DFT results

We ran r2SCAN+U on NiMn₂O₄ (nickel manganite) (Fdd2) and found that its formation energy per atom is -1.74 eV atom⁻¹.